DFT results

Task: estimate the r²SCAN result for C at the symmetric Σ5 (210)[001] tilt GB in Mo (bcc) (interstitial solute, areal density 1.13 nm⁻²).
Answer: nearest-neighbour C–Mo spacing (minimum) 2.22 Å, Bader-analysis charge state of the carbon solute (negative = electrons gained) -1.53 e and normal expansion relative to the clean grain boundary 0.03 Å